compound & symmetry & system & theory & remark & vacuum work function [eV] \\
\hline
NiBiTe & #156 & (11-20) face, film 16.0 angstroms in thickness & DFT (LDA) & - & 4.81 \\
ScInMnSe3 & #63 & (110) face, film 11.1 angstroms in thickness & DFT (r2SCAN) & not the ground state & 4.58 \\
YMnPdSi2 & I-4m2 & (100) surface, 6.0 Å film & optB88-vdW & - & 4.06 \\
cobalt diselenide & #227 & (001) face, film 9.6 angstroms in thickness & DFT-PBEsol & - & 5.21 \\
potassium hexafluoroiridate(V) & #166 & (11-20) face, film 3.8 angstroms in thickness & DFT (LDA) & - & 6.65 \\
SrScPd2Al & #119 & (100) face, film 6.4 angstroms in thickness & TM & - & 3.56 \\
SrPdZnSn2 & - & (100) surface slab, ~9 Å thick, indexed on the ordered crystal's axes, outermost Pd replaced by Ni & DFT (r2SCAN) & - & 3.75 \\
LaFeSi2 & #63 & (001) face, film 6.0 angstroms in thickness & DFT (r2SCAN) & - & 3.42 \\
TiVAl2 & - & (100) surface slab, t_film ≈ 8 Å, surface ∥ parent {110}_tet & r2SCAN-L & - & 4.17 \\
SrRhBi & #11 & (010) face, film 6.8 angstroms in thickness & HSEsol & - & 3.40 \\
HgTl & #221 & (110) face, film 13.3 angstroms in thickness & r2SCAN+SOC & - & 3.79 \\
MoPAs & #36 & (010) face, film 22.9 angstroms in thickness & DFT (LDA) & - & 4.97 \\
vanadium(III) sulfide & #167 & (11-20) face, film 8.4 angstroms in thickness & DFT-PBEsol & - & 5.06 \\
NiCuAl2 & #225 & (110) face, film 4.1 angstroms in thickness & DFT (r2SCAN) & - & 4.74 \\
La3PdSn3Ge2 & #189 & (10-10) face, film 13.2 angstroms in thickness & hybrid DFT (HSE06) & doubtful & 2.62 \\
CrMnSe4 & - & neutral Mn vacancy in a sheet, 36-atom cell & DFT (LDA) & - & 5.62 \\